DFT results

Crystal; Symmetry; Theory; Result
ordered TlSe0.5S0.5; Fmmm; r²SCAN+rVV10; energy of formation -0.35 eV/atom
RbCuRuF6; C2/c; r²SCAN; "electrons per atom (filled shells, F 2p) 5.6; band centre from the valence band top (filled shells, F 2p) -5.59 eV"
La6AsTe3S2; C2/m; r²SCAN+rVV10; states at the Fermi level 0.40 per eV per atom
Zr2IrAs; P21/m; r²SCAN; "mean Bader basin volume (Zr) 14.1 Å³; mean Bader basin volume (Ir) 25.7 Å³; mean Bader basin volume (As) 22.7 Å³"
K2UBrCl6; P1; HSE; computed least direct gap 1.88 eV
SrW2O6; C2/m; r²SCAN+U; bulk modulus 98 GPa
Ra2PoO4; I4/mmm; r²SCAN shifted to the HSE06 gap; "refractive index at long wavelengths 2.55; electronic permittivity 6.50; refractive index at 589 nm 2.31; birefringence at long wavelengths 0.432; birefringence at 589 nm 0.041; onset of direct absorption at 1 per μm 0.95 eV"
La2Pd12P7; P-3; r²SCAN; "interband ε2 (3 eV) 9.0; interband ε2 (5 eV) 7.8"
ScHf3Ga12; P4mm; r²SCAN; "field gradient Vzz (Sc) 0.62 ×10²¹ V/m²; field gradient's asymmetry (Sc) 0.00; quadrupole coupling size (Sc) 3.30 MHz; highest NQR line (Sc) 0.707 MHz"
Mn2Ti3W(PO4)6; R3; HSE; computed least direct gap 1.08 eV
CuZnAuF6; C2/c; r²SCAN; "largest spin moment within a sphere 0.74 μB; best other order less best altermagnet -14 meV per magnetic atom"
BaCu4Se4; I4/m; r²SCAN; "unscreened plasma energy of free electrons 2.49 eV; least unscreened plasma energy over polarisations 2.11 eV; lowest plasmon 1.43 eV; width of clear window above plasmon 0.00 eV; sunlight absorbed by an opaque piece 67 %; daylight through a 10 nm film 75 %"
FeInO3; Pnma; HSE; sizes of the largest moments within atomic spheres (Fe) 4.00 μB
Sc4CoNi2Cu; R-3m; r²SCAN; "states at the Fermi level per eV per atom of its element (Sc 3d) 0.45; states at the Fermi level per eV per atom of its element (Co 3d) 0.24; states at the Fermi level per eV per atom of its element (Ni 3d) 0.33; states at the Fermi level per eV per atom of its element (Cu 3d) 0.11"
Sc5Ge2Se2; Cmce; r²SCAN; "electrons per atom (filled shells, Sc 3d) 2.0; band centre from the Fermi level (filled shells, Sc 3d) -2.26 eV; electrons per atom (filled shells, Ge 4s) 1.4; band centre from the Fermi level (filled shells, Ge 4s) -9.11 eV; electrons per atom (filled shells, Ge 4p) 3.3; band centre from the Fermi level (filled shells, Ge 4p) -2.85 eV"
ScNi2Al5; Immm; r²SCAN; "electrons per atom (filled shells, Sc 3d) 1.7; band centre from the Fermi level (filled shells, Sc 3d) -1.87 eV; electrons per atom (filled shells, Ni 3d) 8.9; band centre from the Fermi level (filled shells, Ni 3d) -2.45 eV; electrons per atom (filled shells, Al 3p) 2.3; band centre from the Fermi level (filled shells, Al 3p) -3.86 eV"